formula	space group	case	theory	density of states N(E) averaged over approximately EF ± 0.2 eV [states/eV per atom]
rock-salt scandium arsenide	-	at 10 GPa	PBE	0.134
MoWGeSi3	P4mm, No. 99	-	r2SCAN	0.075